At the r²SCAN level, a Ga atom (bonded to 4 O; 3.39 Å from the defect) at an O vacancy (charge +2; the missing O was bonded to 1 Ga and 2 Zn; nearest metals Zn at 1.9 Å, Ga at 2.1 Å, Zn at 2.6 Å, Zn at 2.8 Å and Zn at 3.3 Å) in InGaZnO4 in the amorphous state (remark: such values missed their lab check; a learned potential made the glass; the sign means little, as η is near 1) shows a ⁷¹Ga C_Q of -28.7 MHz and a ηQ of 0.91.